crystal  space group  case  functional  remark  E_f [eV]
Ga1 In1 Se1 Te1  No. 156  neutral vacancy on the Se sublattice (site 1 of 3), 36-atom cell, from the pure elements  HSE06+D3(BJ)  doubtful: it includes the strain energy of another functional's geometry  2.95
Cd7ZnSe5Te3  Pm  neutral Zn-on-Te antisite (site 3 of 3), 32-atom cell, from the pure elements  PBEsol  -  2.78
Ag2 Pd2 Sr7  No. 44  neutral Ag-on-Sr antisite (next to 3 Ag), 33-atom cell, from the pure elements  r²SCAN+D3(BJ)-ATM  -  0.65
Hf3Ta2NbC6  P-1  neutral C vacancy (next to 3 Hf, 2 Nb and 1 Ta), 24-atom cell, from the pure elements  PET-OMAD-S (machine-learned potential)  -  1.25
TiRh2Al8  Immm  neutral Al vacancy (next to 7 Al, 3 Rh and 1 Ti), 33-atom cell, from the pure elements  r2SCAN  -  2.26
Al6 Ba1 Rh1  No. 123  neutral interstitial Rh, 32-atom cell, from the pure elements  r2SCAN  -  -1.77
Ga2 Mn1 Rh3  No. 164  neutral Mn-on-Rh antisite (next to 6 Ga and 2 Mn), 36-atom cell, from the pure elements  r2SCAN  doubtful: it includes the strain energy of another functional's geometry  1.08
Cr1 O2 Sn1  No. 194  neutral vacancy on the Sn sublattice, 32-atom cell, from the pure elements  HSE06  doubtful: it includes the strain energy of another functional's geometry  0.55
Cd3 Mg1 O6 Zn2  No. 8  neutral Cd-on-Zn antisite (site 1 of 2), 24-atom cell, from the pure elements  SevenNet-0+D3(BJ) (machine-learned potential)  -  1.06
Cl6 Cs2 K1 Rh1  No. 225  neutral Cs-on-K antisite, 40-atom cell, from the pure elements  PBEsol  -  0.45
C4 Mo1 Ti7  No. 160  neutral vacancy on the C sublattice (next to 6 Ti), 24-atom cell, from the pure elements  r²SCAN-L  doubtful: it includes the strain energy of another functional's geometry  2.88
Na2SO3  P-3  neutral S vacancy, 36-atom cell, from the pure elements  optB86b-vdW  doubtful: it includes the strain energy of another functional's geometry  9.50